{"compound": "Sr2Mn2ZnAs2O2", "space_group": "I4/mmm", "method": "r²SCAN", "magnetization M [μ_B/atom]": 0.00}
{"compound": "Li2CaSiS4", "space_group": "I-42m, no. 121", "method": "r2SCANh", "magnetization M [μ_B/atom]": 0.00}
{"compound": "Zn2CoSbO6", "space_group": "R3, no. 146", "method": "r2SCAN+U", "magnetization M [μ_B/atom]": 0.00}
{"compound": "As", "space_group": "Cmmm", "method": "PBE", "magnetization M [μ_B/atom]": 0.00}
{"compound": "RbNa2SbS4", "space_group": "I-42m, no. 121", "method": "PBE", "magnetization M [μ_B/atom]": 0.00}
{"compound": "CsTi2F7", "space_group": "P4/mmm, no. 123", "method": "r2SCAN+U", "magnetization M [μ_B/atom]": 0.00}
{"compound": "perovskite Na2TiTeO6", "method": "r²SCAN", "magnetization M [μ_B/atom]": 0.00}
{"compound": "Zn2SiS4", "space_group": "I-4, no. 82", "method": "r2SCANh", "magnetization M [μ_B/atom]": 0.00}
{"compound": "ilmenite-type calcium metaplumbate", "method": "PBE", "magnetization M [μ_B/atom]": 0.00}
{"compound": "FeSb2O6", "space_group": "P42/mnm, no. 136", "method": "r2SCAN+U", "remark": "the magnetic order is undecided", "magnetization M [μ_B/atom]": 0.00}
{"compound": "VMnB", "space_group": "P-62m, no. 189", "method": "PBE", "magnetization M [μ_B/atom]": 0.00}
{"compound": "Y4Zr3O12", "space_group": "P1, no. 1", "method": "r²SCAN", "magnetization M [μ_B/atom]": 0.00}
{"compound": "bcc elemental antimony", "method": "PBE", "magnetization M [μ_B/atom]": 0.00}
{"compound": "La6PdI10", "space_group": "P-1", "method": "r2SCAN+rVV10", "magnetization M [μ_B/atom]": 0.00}
{"compound": "TiTaO4", "space_group": "Cmmm, no. 65", "method": "r²SCAN", "magnetization M [μ_B/atom]": 0.15}
{"compound": "α-stannous telluride", "method": "r²SCAN", "magnetization M [μ_B/atom]": 0.00}
{"compound": "Cs2SrI4", "space_group": "I-42d, no. 122", "method": "r2SCAN+rVV10", "magnetization M [μ_B/atom]": 0.00}
{"compound": "CoNiSiP", "space_group": "P4/nmm, no. 129", "method": "r²SCAN", "magnetization M [μ_B/atom]": 0.00}
{"compound": "BaV(BO3)2", "space_group": "R-3, no. 148", "method": "r2SCAN+U", "magnetization M [μ_B/atom]": 0.10}
{"compound": "Rb3BiSe3", "space_group": "P213, no. 198", "method": "r2SCAN+rVV10", "magnetization M [μ_B/atom]": 0.00}
{"compound": "CuTaF6", "space_group": "Fm-3m, no. 225", "method": "r²SCAN", "magnetization M [μ_B/atom]": 0.00}
{"compound": "barium fluorozirconate", "space_group": "R-3, no. 148", "method": "PBE", "magnetization M [μ_B/atom]": 0.00}
{"compound": "Sr2La2CoN4", "space_group": "I4/mmm, no. 139", "method": "r²SCAN", "magnetization M [μ_B/atom]": 0.00}
{"compound": "UTcC2", "space_group": "Pnma, no. 62", "method": "r²SCAN", "magnetization M [μ_B/atom]": 0.27}